DFT results

r2SCAN+U run on Zn2CrV3O8 (R-3) finished: nearest neighbours (Zn–O) = 1.96 Å, nearest neighbours (Cr–O) = 2.00 Å, nearest neighbours (V–O) = 2.00 Å
DFT-HSE06 run on LaScS3 (Pnma) finished: theoretical least direct gap = 0.98 eV, theoretical band gap with spin-orbit coupling = 0.97 eV
DFT-r2SCAN run on Ta2WGe6 (C222) (remark: metallic, and in good metals electrons carry most of the heat) finished: electronic thermal conductivity by Wiedemann Franz at 300 K = 16 W/(m K), bulk over shear modulus = 1.42, longitudinal sound speed = 5.37 km/s, transverse sound speed = 3.24 km/s, mean sound speed = 3.58 km/s, Debye temperature = 425 K, minimum lattice thermal conductivity = 1.0 W/(m K)
DFT-r2SCAN run on Nb3Au (Cmmm) finished: states at the Fermi level = 0.71 per eV per atom
DFT-r2SCAN run on BaCu9Si4 (I4/mcm) finished: mean interband ε2 from 800 to 2500 nm = 40
r2SCAN+U shifted to the HSE06 gap run on Mn5Ti(PO4)6 (P1) finished: refractive index at 589 nm (at 11° from b) = 2.13, refractive index at 589 nm (at 11° from a) = 2.26, refractive index at 589 nm (nearly perpendicular to the ab plane) = 2.75
r2SCAN+rVV10 run on SBr4 (Ama2) finished: energy above hull = 0.0 meV/atom, cohesive energy = 1.85 eV/atom, density = 3.80 g/cm³
DFT-r2SCAN run on YAgSeS (P2_1) finished: hole mass (along b) = 0.51 m_e, hole mass (at 26° from the normal to the bc plane) = 0.64 m_e, hole mass (at 6° from [10−1]) = 0.74 m_e
r2SCAN+rVV10 shifted to the HSE06 gap run on ReF5 (C2/c) finished: refractive index at long wavelengths = 1.73, electronic permittivity = 2.98, refractive index at 589 nm = 1.77, birefringence at long wavelengths = 0.047, birefringence at 589 nm = 0.040, onset of direct absorption at 1 per μm = 2.78 eV
DFT-r2SCAN run on Ta5Nb4Al (C2/m) finished: volume = 17.8 Å³ per atom
DFT-r2SCAN run on Cs2Cu2F7 (C2/m) finished: net moment = 0.00 μB per atom
DFT-r2SCAN run on TiVMnFe (P4mm) finished: interband ε2 (3 eV) = 19, interband ε2 (5 eV) = 9.8
DFT-r2SCAN run on Mg3Pd12Au (P4/mmm) finished: plasma frequency = 4.93 eV, rms Fermi velocity = 3.82 ×10⁵ m/s, resistivity times mean free path = 9.65 ×10⁻¹⁶ Ω m², lowest plasma frequency = 4.73 eV, highest plasma frequency = 5.03 eV, resistivity times mean free path along best axis = 9.35 ×10⁻¹⁶ Ω m²
DFT-r2SCAN run on Rb3ReH8 (I-42m) finished: theoretical band gap = 2.56 eV
DFT-r2SCAN run on Sc4Ru5Ga (P4/mmm) finished: volume = 15.7 Å³ per atom
DFT-r2SCAN run on ZrZn2Sn (P4/mmm) finished: reflectance (450 nm) = 55 %, reflectance (550 nm) = 54 %, reflectance (633 nm) = 52 %, reflectance (650 nm) = 52 %
r2SCAN+U run on RbNa2PuI6 (R3) finished: other spins edge below the valence band top = 0.36 eV, other spins edge above the conduction band bottom = 1.76 eV
r2SCAN+rVV10 run on Cd[B(OH)4]2·2H2O (P2/c) finished: mean Bader charge (Cd) = 1.43 e, mean Bader charge (H) = 0.63 e, mean Bader charge (B) = 2.44 e, mean Bader charge (O) = -1.39 e
r2SCAN+rVV10 run on ordered K0.5Na0.5InBr3 (R3) finished: hole mass (in the ab plane) = 2.5 m_e, hole mass (along c) = 1.6 m_e
DFT-r2SCAN run on HfNi3 (P6_3/mmc) finished: mean interband ε2 from 800 to 2500 nm = 32
DFT-r2SCAN run on La2PdPtZn4 (Amm2) finished: width of hyperbolic range = 0.00 eV, mean interband ε2 from 800 to 2500 nm = 33
DFT-r2SCAN run on Cu3Au3Al2 (Immm) finished: volume = 14.7 Å³ per atom
r2SCAN+rVV10 run on K2Cu2PuSe4 (C2/m) finished: energy of formation = -1.19 eV per atom
DFT-r2SCAN run on SmFeC2 (Amm2) finished: field gradient Vzz (Fe) = -4.46 ×10²¹ V/m², field gradient's asymmetry (Fe) = 0.34, field gradient Vzz (C) = 2.30 ×10²¹ V/m², field gradient's asymmetry (C) = 0.61
r2SCAN+U run on NiV2Te2O10 (P-1) finished: electrons per atom (filled shells, Te 5p) = 1.8, band centre from the valence band top (filled shells, Te 5p) = -4.55 eV, electrons per atom (filled shells, O 2p) = 4.9, band centre from the valence band top (filled shells, O 2p) = -2.99 eV
DFT-r2SCAN run on MgIrNbO6 (P42nm) finished: nearest neighbours (Ir–O) = 1.92 Å, nearest neighbours (Nb–O) = 1.97 Å, nearest neighbours (Mg–O) = 2.04 Å
DFT-r2SCAN run on YScIn2 (P4/mmm) finished: nearest neighbours (Sc–In) = 3.23 Å, nearest neighbours (Y–In) = 3.23 Å
r2SCAN+rVV10 run on C11H10N2O4 (P-1) finished: elastic constant (C11) = 39.8 GPa, elastic constant (C12) = 1.6 GPa, elastic constant (C13) = 10.6 GPa, elastic constant (C22) = 46.7 GPa, elastic constant (C23) = 7.1 GPa, elastic constant (C33) = 16.2 GPa
DFT-r2SCAN run on Mg3Sc2TaN6 (C2/m) finished: states at the Fermi level = 0.28 per eV per atom
DFT-r2SCAN run on SrAu (P2_1/m) finished: energy of formation = -0.82 eV per atom
DFT-r2SCAN run on Zr4AlC2Bi (P-6m2) finished: resistivity times mean free path along worst axis = 106 ×10⁻¹⁶ Ω m²
DFT-r2SCAN run on HfZr2Ir2CuAl3 (Amm2) finished: electrons per atom (filled shells, Cu 3d) = 9.7, band centre from the Fermi level (filled shells, Cu 3d) = -4.16 eV, electrons per atom (filled shells, Al 3p) = 2.4, band centre from the Fermi level (filled shells, Al 3p) = -3.30 eV